Simulation summary

According to HSE06 on r2SCAN geometries, a Ga atom (bonded to 5 O; to 4 O without the defect; 2.37 Å from the defect) at interstitial H (charge -1; as a hydroxyl; nearest metals Ga at 2.4 Å, Zn at 2.5 Å, Ga at 2.7 Å, In at 2.9 Å and Zn at 3.0 Å) in low-density a-InGaZnO₄ (ρ = 5.53 g/cm³) (remark: such values missed their lab check; a learned potential made the glass; metals trap two of the electrons, and in HSE06 such forms are almost never as stable as charge +1; includes a lasting rearrangement of the glass) has a C_Q(⁷¹Ga) of 16.2 MHz.